{"formula": "lonsdaleite Ge(0001) surface", "case": "d_slab = 6.7 Å, hydrogen termination", "xc": "DFT-PBE", "γ (relative to bulk and molecular H2) [J/m²]": 0.279}